r²SCAN-D4/SMD//B3LYP-D4 run on the aqueous reaction S(O)2(OH)(OOH) + SiH2(SiH3)2 → H2SO4 + SiH2(SiH3)(OSiH3), undissociated molecules at 1 mol/L in pure water, no explicit solvent (remark: checked against only a few measurements) finished: Gibbs energy of reaction at 25 °C = -491.1 kJ/mol
ωB97M-V/C-PCM//B3LYP-D4 run on aqueous reaction with reactants SiF(NH₂)₂(NHSiH₃) and H₂O and products SiH₃(NH₂) and SiF(OH)(NH₂)₂, 1 mol dm⁻³ in pure water, undissociated forms, no explicit solvent (remark: checked against only a few measurements) finished: Gibbs energy of reaction at 25 °C = -43.9 kJ/mol